compound & space group & functional & result \\
\hline
molecular pair with SiH3OH donating a hydrogen bond to O(CH3)2 & - & B3LYP-D3(BJ) & elongation of the donor bond 1.58 pm \\
Sr2AlH4I3 & P2_1 & PBEsol, at the ground state's structure & estimated energy separation from the Ce³⁺ 5d state to the conduction band minimum 1.71 eV \\
Pb2TeO5 & C2/c & r²SCAN & enthalpy of formation -1.25 eV atom⁻¹ \\
Rh3Cu/Rh(111), 170 °C & - & RPBE adsorption energies and vibrations in a desorption rate by detailed balance & adsorbate desorption temperature 499 K \\